DFT (r2SCAN) predicts that La1 Rh1 Sn5 in P4/mmm, No. 123 has an imaginary part of the dielectric constant due to interband transitions at 3 eV of 18 and an imaginary part of the dielectric constant due to interband transitions at 5 eV of 6.2.
DFT (r2SCAN) predicts that ScMgRh2Ga2 in P-3m1 has an imaginary part of the dielectric constant due to interband transitions at 3 eV of 13 and an imaginary part of the dielectric constant due to interband transitions at 5 eV of 6.6.
DFT (r2SCAN) gives Nb1 V2 W1 in P4/mmm, No. 123 an imaginary part of the dielectric constant due to interband transitions at 3 eV of 20 and an imaginary part of the dielectric constant due to interband transitions at 5 eV of 20.
r2SCAN+rVV10 predicts that CsPdSe in C2/m has an imaginary part of the dielectric constant due to interband transitions at 0.5 eV of 0.21, an imaginary part of the dielectric constant due to interband transitions at 0.75 eV of 0.52, an imaginary part of the dielectric constant due to interband transitions at 1 eV of 2.0, an imaginary part of the dielectric constant due to interband transitions at 1.25 eV of 1.1, an imaginary part of the dielectric constant due to interband transitions at 1.5 eV of 0.59 and an imaginary part of the dielectric constant due to interband transitions at 2 eV of 1.3.